* SrMgTaPt2 (I-4m2): optB86b-vdW mean atomic volume 21.5 Å³ per atom
* Ti2Ni2Pd (C2/m): PBEsol mass density 8.026 g/cm³, mean NN distance 2.526 Å, cell parameter a 8.384 Å, lattice parameter b 3.593 Å, lattice constant c 6.045 Å, interaxial angle β in the conventional cell 133.4 deg
* K4Au4Se3S (Pm): HSE06 (remark: doubtful: it includes the strain energy of another functional's geometry) alloy formation enthalpy from the Pnma parent compounds KAuS and KAuSe -0.156 meV per atom
* TlGa3Al2N6 (P3m1): r2SCAN mass density 6.399 g/cm³, mean NN distance 1.941 Å, cell parameter a 3.218 Å, lattice constant c 15.96 Å, avg. NN distance at the N site (4 neighbors) 1.984 Å
* Rb2NaNbO4 (I-42m): PBEsol G_Hill 5.25 GPa, Young's modulus (Voigt–Reuss–Hill average) 14.97 GPa, elastic tensor component C11 35.57 GPa, elastic tensor component C12 25.92 GPa, elastic tensor component C13 29.34 GPa
* InGaSTe (P-3m1), ε_biax = -1% in the (0001) plane: BEEF-vdW E(ε) − E(0) 1.447 meV per atom, avg. in-plane stress (+ = tension) -0.689 GPa
* Sc2S2Se (Immm): mBJ theoretical Eg 1.88 eV
* CdZn5Te6 (R3m): r2SCAN average electron effective mass 0.11 m0